DFT results

| Formula | Case | Method | Remark | Shortest bond length Zr-O [Å] | Longest bond length Zr-O [Å] | Bond length Zr-Cl (to the adsorbate) [Å] |
|---|---|---|---|---|---|---|
| hydroxyl-covered monoclinic ZrO₂(1̄11) with a bridging OH density of 4.5 × 10¹⁴ cm⁻² | surface Zr atom (bonded to 6 O, and to Cl of the adsorbate; 1.6 Å below the adsorbate-free surface's top heavy atom) beside reacted SOCl2 (split into OS (on O and Zr), HCl (with H from the slab, on Zr) and Cl (on Zr)), θ = 0.75 nm⁻² | r2SCAN+rVV10 | other products may be lower | 2.01 | 2.27 | 2.95 |